Simulation summary

## Ge₂CN₄ (Aea2, orthorhombic)
RS-DDH results
calculated band gap: 6.06 eV